Compound	Symmetry	Case	Method	Remark	Result
AgCo	P3m1	(112̄0) surface plane, 8.1 Å film	HSE12	doubtful: the cells may be in different spin or electronic states, so their differences needn't come from the stated change	density of states within about 0.2 eV of the Fermi level 0.251 states/eV per atom; spin polarisation near the Fermi level -12.33 %; largest spin moment on one atom 2.085 μB
Sn₃Pd₂Ca₃	C2/m	(010) surface plane, 6.9 Å film	PBEsol	-	density of states within about 0.2 eV of the Fermi level 0.565 states/eV per atom